First-principles data

CaPdCd(010) surface (Pnma), 8.6 Å thick layer
functional: optB88-vdW
remark: doubtful
density of states N(E) averaged over approximately EF ± 0.2 eV: 0.455 states/eV per atom

Y4ScSb5, thin (100)-oriented layer, approx. thickness: 14 Å, orientation: {310} (parent cubic basis), substitution: La for outermost Y
functional: DFT-r2SCAN
work function: 3.6 eV

Ti4Mo (P-1), neutral Ti vacancy (next to 4 Mo and 10 Ti), 30-atom cell, Ti-rich
functional: PET-MAD-S 1.6 (machine-learned potential)
E_f: 0.8 eV

Ag9Ge2O8I (C2/m)
functional: DFT-HSE06
density of states N(E) averaged over approximately EF ± 0.4 eV: 0.033 states/eV per atom

Co2Pd3Ni (P3m1), (11-20) surface, 3.9 Å film
functional: DFT-PBEsol
work function: 4.7 eV

La3Bi7, (010) film, about 13 Å thick, with Sn for the outermost Bi
functional: DFT-PBEsol
work function: 3.4 eV

ordered GeS0.5Se0.25Te0.25(010) surface (P2_1/m), 5.9 Å thick layer
functional: DFT-HSE06
remark: doubtful: it includes the strain energy of another functional's geometry
surface energy: 0.2 J/m2

TaNbAgS4, neutral Ag-on-Nb antisite in a sheet, 28-atom cell
functional: HSE12s+SOC
density of states N(E) averaged over approximately EF ± 0.4 eV: 0.322 states/eV per atom

Ag2AlBO4(100) surface (I-4), 9.6 Å thick layer
functional: MACE-MPA-0 (machine-learned potential)
surface energy: 1.0 J/m2

Fe2Pd6Au (Fmmm), (010) surface, 11.4 Å film
functional: DFT-HSE06
remark: doubtful: it includes the strain energy of another functional's geometry
surface energy: 1.3 J/m2

åkermanite-type Sr2CuSi2O7, substitutional In on the Cu site, 1 out of 4
functional: AM05
total spin moment per cell: 2 μ_B
maximum atom-resolved spin moment: 0.490 μ_B

Sr2NiO3Cl, (100) film, about 8 Å thick, with Mn for the outermost Ni
functional: DFT (LDA)
electron affinity: 3.9 eV